crystal	functional	remark	result
a single Co adatom on Mo(211)	transition-state theory on PBEsol with r2SCAN+rVV10's prefactor	the same calculation in r2SCAN+rVV10 missed its lab check on barriers; functionals disagree on its spin	rate constant k_hop(25 °C) per path, easiest direction 710 s⁻¹; rate constant k_hop(100 °C) per path, easiest direction 58000 s⁻¹; rate constant k_hop(250 °C) per path, easiest direction 8.6e+06 s⁻¹; rate constant k_hop(400 °C) per path, easiest direction 1.4e+08 s⁻¹
reaction of ZrF₄ with SiH₂Cl₂ to form Zr(SiHCl₂)F₃ and HF in the gas phase	r2SCAN-D4//ωB97X-D3(BJ)	not checked against measurements; an atom bridges the metal and another atom in the product	ΔH of reaction at 298 K 221.4 kJ mol⁻¹